First-principles data

We ran LDA on lithium nickel oxide (C2/m) and found that its N(E) within ~0.2 eV of E_F is 0.432 states/eV per atom, its ⟨v_F⟩ is 1.547 10⁵ m/s, its spin polarization near the Fermi level is 94.47 % and its largest on-site spin moment is 0.687 μ_B.
When cubic aluminum nitride(110) surface (F-43m) (t_film = 13.9 Å) is calculated with PBEsol, the surface energy per unit area is 2.44 J m-2.
We ran HSE06 on Na3LiS4 (P-6m2) and found that its calculated bandgap is 2.31 eV.
When HfTi2Si3C6(010) surface (Cm) (t_film = 9.7 Å) is calculated with PBE, the average nearest-neighbor distance is 1.917 Å, the film thickness (nucleus to nucleus) is 8.388 Å and the shortest interatomic contact is 1.814 Å.
When PtNiGe2(010) surface (Pmc2_1) (t_film = 6.1 Å) is calculated with PBEsol, the N(E) within ~0.2 eV of E_F is 0.631 states/eV per atom.
We ran PBEsol on a (110)-oriented slab of MoNi (thickness ≈ 11 Å, indexed as {100} in the underlying cubic cell, Ag substituted for the outermost Ni) and found that its average nearest-neighbor distance is 2.545 Å, its thickness d from the bottommost to the topmost atom is 10.40 Å and its minimum distance d_min from a substitution site to any atom in the rest of the slab is 2.715 Å.
When a substitutional Cd impurity at the Co site in calcite-type cobalt carbonate (1 in every 8 substituted) is calculated with PBEsol (remark: not the ground state), the total magnetization of the cell is 21 μ_B and the largest on-site spin moment is 2.544 μ_B.
We ran SevenNet-l3i5+D3(BJ) (machine-learned potential) on In5GaSe6 (Cm) and found that its lowest ω_opt(Γ) (< 0 if imaginary) is 30.28 1/cm.